Calculated properties

crystal & symmetry & system & functional & calculated band gap [eV] & lab value \\
\hline
BiSbTe₃ & - & two-dimensional crystal & GGA-PBE & 0.76 & - \\
rhombohedral PbSiC₂ & R3m & - & GGA-PBE & 0.63 & - \\
hexagonal LaIr₅ & P6/mmm & cell parameters taken from LaCu₅ & DFT-LDA & 0.00 & unstrained LaIr5 (D2d, P6/mmm): band gap 0 eV (a metal, no gap) \\
monoclinic CoPdGeSi & Pm & - & DFT-LDA & 0.00 & - \\
hexagonal MnBi (manganese bismuth) & P6₃/mmc & -1.2% isotropic strain within the (0001) plane & DFT-LDA & 0.00 & unstrained MnBi (low-temperature phase, NiAs type, P63/mmc): band gap 0 eV (metallic, no gap) \\
rhombohedral In₃Ga₄As₃Sb₄ & R3m & uniaxial [0001] strain of +3% & GGA-PBE & 0.00 & - \\
calcite-type sodium nitrate & - & uniaxial [112̄0] strain of -0.5% & MS2 & 3.59 & - \\
trigonal GaSb₂P₂As & P3m1 & - & DFT-LDA & 0.00 & - \\
hexagonal Cu₃Sn & P6₃/mmc & at 3 gigapascals & GGA-PBE & 0.00 & Cu3Sn (phase not stated) at ambient pressure: band gap 0 eV (a metal, no gap) \\
Na6CTe & Pmmm & - & WC & 0.00 & - \\
orthorhombic Ba₂TiSnO₆ & Pmm2 & at 9 gigapascals & GGA-PBE & 2.27 & - \\
CuScO2 & R3m & - & DFT-LDA & 0.00 & CuScO2 (phase not stated): optical gap 3.3 eV \\